Calculated properties

compound & case & method & remark & log10 of the rate constant of the forward reaction in s⁻¹ at 200 °C & log10 of the rate constant of the forward reaction in s⁻¹ at 300 °C & log10 of the rate constant of the forward reaction in s⁻¹ at 400 °C \\
\hline
elementary step MoOCl$_3$* → MoCl$_3$* + O* on CH$_3$-covered Mo(110) with 7.1 preadsorbed CH$_3$ per nm² & simulation cell of 1.12 nm² in the surface plane & harmonic transition-state theory on rev-vdW-DF2 & this method missed its lab check on clean surfaces' barriers; the layer rearranges into a higher form than its reference, and a lower one may exist; the saddle has no imaginary mode on a rigid slab; may be too fast, as any rise to the separated fragments isn't counted; further bonds break past the saddle & 6.8 & 7.8 & 8.5 \\